## clean (100) surface of TiN, reaction [C12H28NSi]* + Ru(EtCp)2 → EtCp* + [C12H28NSi]Ru(EtCp)* (Ru(EtCp)2 = bis(ethylcyclopentadienyl)ruthenium) at a full inhibitor layer of (dimethylamino)dimethyl(octyl)silane (bound by SiMe2(nOct)(NMe2) → SiC12H28N* + ½ H2; 1.1 per nm²), less one molecule per cell,, 1.78 nm² cell
r2SCAN+rVV10 results
remark: not checked against measurements; from a constrained structure, not a true saddle; its electronic state is in doubt
apparent activation energy relative to the separated reactants: 4.15 eV
transition-state energy relative to the adsorbed state: 5.43 eV

## bare Ru(0001) surface, reaction TiBr4 → TiBr3* + Br* at a full inhibitor layer of (dimethylamino)trimethylsilane (bound by SiMe3(NMe2) → SiC5H14N* + ½ H2; 1.9 per nm²), less one molecule per cell,, 1.57 nm² cell
optB88-vdW//r2SCAN+rVV10 results
remark: not checked against measurements; an unconfirmed saddle; the inhibitors move aside, over an unknown barrier
apparent activation energy relative to the separated reactants: -3.39 eV
transition-state energy relative to the adsorbed state: 0.41 eV
transition-state energy difference between the inhibited and uninhibited surfaces (inhibited − uninhibited, each at its best site): 0.20 eV

## amorphous HfO2 with 6.7 OH per nm², reaction O-H* + HfCpCl3 → O-Hf(C5H5)Cl2* + HCl (HfCpCl3 = trichloro(cyclopentadienyl)hafnium) at a full inhibitor layer of aniline (bound by aniline + OH* → C6H6N* + H2O; 4.2 per nm²), less one molecule per cell,, 1.19 nm² cell
rev-vdW-DF2//r2SCAN+rVV10 results
remark: not checked against measurements; from a constrained structure, not a true saddle; one patch of a glass that a learned potential made; the true top may be higher
apparent activation energy relative to the separated reactants: 0.47 eV
transition-state energy relative to the adsorbed state: 1.10 eV
transition-state energy difference between the inhibited and uninhibited surfaces (inhibited − uninhibited, each at its best site): 1.42 eV

## bare Cu(111) surface, reaction [C4H3S]* + HfCp(NMe2)3 → NMe2* + [C4H3S]Hf(C5H5)(NMe2)2* (HfCp(NMe2)3 = (cyclopentadienyl)tris(dimethylamido)hafnium) at a full inhibitor layer of thiophene (bound by thiophene → C4H3S* + ½ H2; 4.7 per nm²), less one molecule per cell,, 1.48 nm² cell
rev-vdW-DF2//r2SCAN+rVV10 results
remark: not checked against measurements; from a constrained structure, not a true saddle
apparent activation energy relative to the separated reactants: 2.00 eV
transition-state energy relative to the adsorbed state: 2.62 eV